monoclinic WPt2Se4Te2 (C2/m) by rVV10 → lowest optical phonon at the zone centre (negative if imaginary) -107.9 cm⁻¹
orthorhombic Ag2CdGeS2Te2 (Fmm2) by DFT-r2SCAN → lowest optical phonon at the zone centre (negative if imaginary) 21.03 cm⁻¹